an uncharged 180° domain wall in an NbOI2-type monolayer of NbOFCl (F above, Cl below) (started between two pairs of chains, two walls per 2 cells) was studied in r2SCAN+rVV10 (remark: not checked against measurements; the wall may be at a saddle, and functionals differ widely), where its domain wall energy (negative if stripe domains are favored) equals -0.65 meV/Å and its polar displacement ratio u_max/u_0 (peak between walls over uniform layer) equals 1.05. SnS-type PbGeSe2 monolayer with upper Ge–Se and lower Pb–Se sublayers, uncharged 180° domain wall (started on a row with a lower metal, two walls per 6 cells) was studied in DFT-LDA (remark: not checked against measurements; the wall may be at a saddle, and functionals differ widely), where its domain wall energy (negative if stripe domains are favored) equals 33.73 meV/Å and its polar displacement ratio u_max/u_0 (peak between walls over uniform layer) equals 1.04. an uncharged 180° domain wall in an SnS-type monolayer of Sn2SeTe (Sn and Se above, Sn and Te below) (periodic array of walls, two per 6 cells, starting from a row with the metal above) was studied in DFT-LDA (remark: not checked against measurements; the walls overlap; the wall may be at a saddle, and functionals differ widely), where its domain wall energy (negative if stripe domains are favored) equals 6.70 meV/Å and its polar displacement ratio u_max/u_0 (peak between walls over uniform layer) equals 0.34.